First-principles data

NiCoFeV (No. 47), in the VRuCoNi lattice / DFT-r2SCAN (remark: doubtful) / theoretical E<sub>gap</sub> 0.0 eV